Computed values

We ran hybrid DFT (HSE06) on the neutral Si vacancy (3-fold site) in Sc3Si5 in P1, #1 (32-atom supercell) and found that its density of states N(E) averaged over approximately EF ± 0.4 eV is 0.313 states/eV per atom.

When a Pb-for-Al substitution in CaAuAl in P4/nmm, #129 (substitution level 1/8) is calculated with DFT (PBEsol), the density of states N(E) averaged over approximately EF ± 0.4 eV is 0.448 states/eV per atom.

We ran DFT (PBEsol) on MgAuBiTe3 in P2_1/m, #11 and found that its density of states N(E) averaged over approximately EF ± 0.4 eV is 0.235 states/eV per atom, its G_VRH is 13.29 GPa, its isotropic Young's modulus in the Voigt–Reuss–Hill (VRH) scheme is 35.16 GPa, its polycrystalline Poisson's ratio ν (Hill average) is 0.323, its polycrystalline longitudinal elastic wave velocity vl is 2.549 km s⁻¹ and its vt (polycrystal) is 1.303 km s⁻¹.

When Co substituting for Cu in Cu2NiAsS4 in I-42m (1 in 8) is calculated with hybrid DFT (HSE06), the density of states N(E) averaged over approximately EF ± 0.4 eV is 0.347 states/eV per atom.

When the neutral Ni vacancy (site 2 of 5) in MnNi14Sn in P4/mmm, #123 (32-atom supercell) is calculated with DFT (PBEsol), the density of states N(E) averaged over approximately EF ± 0.4 eV is 1.329 states/eV per atom, the spin polarization around the Fermi energy is -38.35 %, the M_tot per cell is 19.16 μB and the maximum local spin moment is 3.225 μB.

When a P-for-Te substitution in Y5Te in P4/mmm, #123 (substitution level 1/4) is calculated with r²SCAN+D3(BJ)-ATM, the density of states N(E) averaged over approximately EF ± 0.4 eV is 1.292 states/eV per atom.

We ran DFT (r2SCAN) on YFe2SiP in I4mm, #107 and found that its density of states N(E) averaged over approximately EF ± 0.4 eV is 0.575 states/eV per atom.

We ran optB88-vdW on Hf8W4Al11Sn in C2/m, #12 and found that its density of states N(E) averaged over approximately EF ± 0.4 eV is 0.628 states/eV per atom.

When Mo2Zn9Al3 in P-3m1, #164 is calculated with SOGGA, the density of states N(E) averaged over approximately EF ± 0.4 eV is 0.274 states/eV per atom.

When the neutral Sr vacancy (12-fold site) in Sr3Pd4Sb4 in Immm, #71 (33-atom supercell) is calculated with r²SCAN+SOC, the density of states N(E) averaged over approximately EF ± 0.4 eV is 0.485 states/eV per atom.

We ran DFT (LDA) on a Ca-for-Ba substitution in BaLaZn4 in P6/mmm, #191 (x_Ca = 11.1%) and found that its density of states N(E) averaged over approximately EF ± 0.4 eV is 0.783 states/eV per atom.

We ran hybrid DFT (HSE06) on ZrTi2In5 in I4/mmm, #139 and found that its density of states N(E) averaged over approximately EF ± 0.4 eV is 0.383 states/eV per atom.

When CoIn6 in P4/mmm, #123 is calculated with hybrid DFT (HSE06), the density of states N(E) averaged over approximately EF ± 0.4 eV is 0.503 states/eV per atom.

When a Ga-for-Al substitution in FeAlGe in P4/nmm, #129 (substitution level 1/8) is calculated with DFT (PBEsol), the density of states N(E) averaged over approximately EF ± 0.4 eV is 0.650 states/eV per atom.

We ran vdW-DF-cx on a Bi-for-As substitution (8-fold site) in WAs2 in C2/m, #12 (substitution level 1/24) and found that its density of states N(E) averaged over approximately EF ± 0.4 eV is 0.417 states/eV per atom.

We ran optB88-vdW on a W-for-Ta substitution in HfTaSe in P4/nmm, #129 (substitution level 1/8) and found that its density of states N(E) averaged over approximately EF ± 0.4 eV is 0.528 states/eV per atom.

When the neutral Pd vacancy in PtPd in P-6m2, #187 (36-atom supercell) is calculated with DFT (PBEsol), the density of states N(E) averaged over approximately EF ± 0.4 eV is 1.668 states/eV per atom.

When a Hg-for-Al substitution in CsCl-type CoAl (substitution level 1/16) is calculated with DFT (r2SCAN), the density of states N(E) averaged over approximately EF ± 0.4 eV is 0.421 states/eV per atom.

When a Si-for-Sb substitution in GaAlSb2 in C222, #21 (substitution level 1/16) is calculated with hybrid DFT (HSE06), the density of states N(E) averaged over approximately EF ± 0.4 eV is 0.302 states/eV per atom.

When Nb2RuCo3 in P6_3/mmc, #194 is calculated with DFT (PBEsol), the density of states N(E) averaged over approximately EF ± 0.4 eV is 1.286 states/eV per atom, the spin polarization around the Fermi energy is -3.53 %, the G_VRH is 101.3 GPa, the isotropic Young's modulus in the Voigt–Reuss–Hill (VRH) scheme is 269.3 GPa, the stiffness matrix element C11 is 430.5 GPa and the stiffness matrix element C12 is 188.3 GPa.

We ran DFT (PBEsol) on the neutral Pd vacancy (site 1 of 2) in Pd6InSb in P-6m2, #187 (24-atom supercell) and found that its density of states N(E) averaged over approximately EF ± 0.4 eV is 0.445 states/eV per atom.

We ran mBEEF on a Ga-for-Sn substitution in Nb6IrSn in Pm-3, #200 (substitution level 1/4) and found that its density of states N(E) averaged over approximately EF ± 0.4 eV is 0.989 states/eV per atom.

When NbPt5Pd2 in I4/mmm, #139 is calculated with OFR2, the density of states N(E) averaged over approximately EF ± 0.4 eV is 0.859 states/eV per atom.

When a B-for-N substitution (next to 3 Hf, 2 Ti and 1 Zr) in Hf5ZrTi2N4 in P1, #1 (substitution level 1/12) is calculated with DFT (PBEsol), the density of states N(E) averaged over approximately EF ± 0.4 eV is 0.478 states/eV per atom.